First-principles data

corundum-type Co2O3 / HSE06 / computed band gap 3.6 eV [experiment: Co2O3 (phase not stated): band gap 1.8 eV (approximate value)]
MnSi2P4 (Cm) / PBEsol / volume 15 Å³/atom
Y3CuAs2O2 (Cmmm) / r2SCAN+rVV10 / magnetic moment 0.0 μB/atom
BaP3 (C2/m) / r²SCAN / magnetic moment 0.0 μB/atom
Ni2SnO4 (Cmmm) / r2SCAN+U / density 6.34 g/cm³ / energy above competing phases 144 meV/atom
PdS2O7 (P21/c) / HSE06 / computed band gap 2.1 eV
Fe12Pd4N3 (Pmm2) / r²SCAN / magnetic moment 1.9 μB/atom
Zr2IrSn (P2_1/c), no spin / r²SCAN / formation energy -0.8 eV/atom